DFT results

PBEsol on HSE06 geometries predicts that the strontium–tungsten complex (Sr_Hf–W_Hf) in baddeleyite-type HfO2 (charge +1, spin 1/2, about C1 symmetry, nucleus: Hf with 7 O at 2.02 to 2.24 Å, 3.08 Å from the atom with the most spin) (remark: this charge is never the stable one; the isotropic part lacks core polarization) has a ¹⁷⁷Hf Fermi contact hyperfine interaction of -7.36 MHz and a ¹⁷⁷Hf anisotropic hyperfine parameter b (A∥ = a + 2b) of -0.32 MHz.